According to revPBE, the Lu-La-In-Ga compound Lu₂LaIn₅Ga₄ in Pmm2 has a N(E) within ~0.4 eV of EF of 0.416 states/eV per atom.
According to LDA, the Hf-Co compound HfCo₂ in Fd3̄m has a N(E) within ~0.4 eV of EF of 1.275 states/eV per atom.
According to PBE, anti-NiAs-type NbN has a N(E) within ~0.4 eV of EF of 0.210 states/eV per atom.
According to AM05, a neutral carbon vacancy defect (site 2 of 2) in Si₅C₄Ge in Cm (30-atom cell) has a N(E) within ~0.4 eV of EF of 0.120 states/eV per atom.
At the SCAN level, TaWSe₂Te₂ in P3m1 shows a N(E) within ~0.4 eV of EF of 0.393 states/eV per atom.
According to LDA, yttrium scandium nitride (YSc₅N₆) in P3̄m1 has a N(E) within ~0.4 eV of EF of 0.042 states/eV per atom.
At the LDA level, a neutral tantalum vacancy defect (site 4 of 4) in tantalum niobium nitride (Ta₅NbN₆) in Cm (24-atom cell) (remark: doubtful) shows a N(E) within ~0.4 eV of EF of 0.237 states/eV per atom.
According to PBEsol, a platinum atom occupying an iridium lattice site in Ir-Cu-Al compound IrCuAl₄ in R3̄m (1 in 4) has a N(E) within ~0.4 eV of EF of 0.371 states/eV per atom.
According to r2SCAN, a neutral tungsten antisite on the niobium site (site 1 of 2) in Nb₂W₂SSe₇ in P3m1 (48-atom cell) has a N(E) within ~0.4 eV of EF of 0.321 states/eV per atom.
At the r2SCAN level, the Ti-Mo compound TiMo in Cmmm shows a N(E) within ~0.4 eV of EF of 1.017 states/eV per atom.
According to LDA, Bi₂SbSe₃ in P3̄m1 has a N(E) within ~0.4 eV of EF of 0.525 states/eV per atom.
According to r2SCAN, cobalt platinum nickel silicide (Co₂PtNiSi₄) in Pm has a N(E) within ~0.4 eV of EF of 0.236 states/eV per atom.
According to r2SCAN, a neutral gold vacancy defect (8-fold site) in Sr-Au compound SrAu₅ in P6/mmm (36-atom cell) has a N(E) within ~0.4 eV of EF of 0.332 states/eV per atom.
At the LDA level, a neutral aluminum antisite on the iridium site in Al-Ir compound AlIr in R3̄m (32-atom cell) shows a N(E) within ~0.4 eV of EF of 0.528 states/eV per atom.
According to r2SCAN, the Y-Ni-Pt compound YNi₂Pt₃ in Cmmm has a N(E) within ~0.4 eV of EF of 0.735 states/eV per atom, a spin polarisation near the Fermi level of -25.83 % and a largest on-site spin moment of 0.612 μB.
At the vdW-DF level, a hafnium atom occupying an yttrium lattice site in cubic Laves phase YIr₂ (1 in 8) shows a N(E) within ~0.4 eV of EF of 0.735 states/eV per atom.
At the PBE level, a sheet of TaSe2 shows a N(E) within ~0.4 eV of EF of 0.506 states/eV per atom.
At the rev-vdW-DF2 level, an indium atom occupying a platinum lattice site (next to 3 S, 1 Se and 2 Te) in Pt₃TeS₃Se₂ in Cm (1 in 9) shows a N(E) within ~0.4 eV of EF of 0.234 states/eV per atom.
According to PBE, the Ta-Nb-Co compound TaNbCo₄ in F4̄3m has a N(E) within ~0.4 eV of EF of 1.446 states/eV per atom.
At the r2SCAN level, a neutral O vacancy (next to 1 Nb and 1 Ti) in Sr2NbTiO6 in P4/mmm (30-atom cell) shows a N(E) within ~0.4 eV of EF of 0.289 states/eV per atom.
At the r²SCAN+rVV10 level, a neutral germanium antisite on the selenium site (next to 3 Ge and 3 Se) in GeSb₂Se₄ in R3̄m (28-atom cell) shows a N(E) within ~0.4 eV of EF of 0.342 states/eV per atom.
At the optB88-vdW level, the Cu-Al compound CuAl₄ in Immm shows a N(E) within ~0.4 eV of EF of 0.394 states/eV per atom.
At the r2SCAN level, a neutral nitrogen self-interstitial in zirconium titanium nitride (Zr₃TiN₂) in Amm2 (24-atom cell) shows a N(E) within ~0.4 eV of EF of 0.456 states/eV per atom.
According to LDA (VWN), cobalt iron silicide (Co₂FeSi) in Fm3̄m (remark: doubtful) has a N(E) within ~0.4 eV of EF of 0.870 states/eV per atom and a spin polarisation near the Fermi level of -50.04 %.